DFT results

1. Si (silicon) in Fd-3m, No. 227, interstitial Ta at the 30° Shockley partial, Burgers vector 1/6⟨112⟩, line along ⟨110⟩, glide plane (111), core structure: glide set, with its core atoms paired along the line, one defect per 15.4 Å of line: HSE06 on r2SCAN geometries (remark: not checked against measurements) bulk defect level (0/-1) above E_v 0.98 eV
2. GaAs (gallium arsenide) in F-43m, No. 216, Fe on Ga's site at the As core of the 30° Shockley partial, Burgers vector 1/6⟨112⟩, line along ⟨110⟩, glide plane (111), core structure: glide set, with its core atoms paired along the line, one defect per 16.0 Å of line: HSE06 on r2SCAN geometries (remark: not checked against measurements; includes the potential of a charged line, which depends on the cell) Fermi level above the bulk VBM at which the defect at the core changes between charge states 0 and -1 0.16 eV
3. SiC (silicon carbide) in P6_3mc, No. 186, V on Si's site at the C core of the basal 90° Shockley partial, 4H polytype, Burgers vector 1/3⟨1-100⟩, line along ⟨11-20⟩, glide plane (0001), core structure: glide set, with the double-period reconstruction, one defect per 12.3 Å of line: r2SCAN (remark: not checked against measurements) Fermi level above the bulk VBM at which the defect at the core changes between charge states +1 and 0 0.66 eV, Fermi level above the bulk VBM at which the defect at the core changes between charge states 0 and -1 1.63 eV, bulk defect level (+1/0) above E_v 0.98 eV, bulk defect level (0/-1) above E_v 1.76 eV